With PBEsol + Landauer transport, we obtain for F solute at the Σ5 (310)[001] STGB in bcc Mo (interstitial solute, areal density 6.37 nm⁻²) (remark: the same calculation in r2SCAN missed its lab check on pure metals' clean boundaries; the solute changed the boundary's structure) a RA_doped − RA_clean of 0.7 fΩ m², an AR of 1.34 fΩ m², a mean electron reflection probability of 62.8 % and a specific Landauer conductance (per unit area) of 0.4701 ×10¹⁵ S/m².

Calculations on interstitial O at the asymmetric 22° grain boundary (10 -9 -1 7)/(5 -11 6 7) in hcp Ru (site ranked 129 of 136 from the most stable by a learned potential, 0.84 solute atoms per nm²) with PBEsol + Landauer transport (remark: the same calculation in r2SCAN missed its lab check on pure metals' clean boundaries; the solute changed the boundary's structure) yield a RA_doped − RA_clean of 0.060 fΩ m², an AR of 0.727 fΩ m², an average probability that an electron coming from the (10 -9 -1 7) grain is reflected of 52.9 %, an average probability that an electron coming from the (5 -11 6 7) grain is reflected of 54.0 % and a specific Landauer conductance (per unit area) of 0.7353 ×10¹⁵ S/m².

Calculations on C at the Σ7 (111) twist grain boundary in fcc Cu (interstitial solute, areal density 2.58 nm⁻²) with r2SCAN + Landauer transport (remark: this method missed its lab check on pure metals' clean boundaries; the solute changed the boundary's structure; may not be converged) yield a RA_doped − RA_clean of 0.288 fΩ m², an AR of 0.392 fΩ m², a mean electron reflection probability of 30.4 % and a specific Landauer conductance (per unit area) of 0.7756 ×10¹⁵ S/m².

Calculations on substitutional Al on the Ni site of the Σ9(221)[1-10] symmetric tilt grain boundary in CsCl-type NiAl (4.06 solute atoms/nm²) with LAK + Landauer transport (remark: the same calculation in r2SCAN missed its lab check on pure metals' clean boundaries; a lower structure may exist; may not be converged) yield a RA_doped − RA_clean of -0.090 fΩ m², an AR of 1.09 fΩ m², a mean electron reflection probability of 53.6 % and a specific Landauer conductance (per unit area) of 0.4908 ×10¹⁵ S/m².